Simulation summary

## InNi4Pd2Sn (space group Amm2)
r²SCAN results
remark: doubtful
energy relative to the composition-weighted average of Ni6InSn and Pd6InSn in their P-6m2 forms: 38.27 meV/atom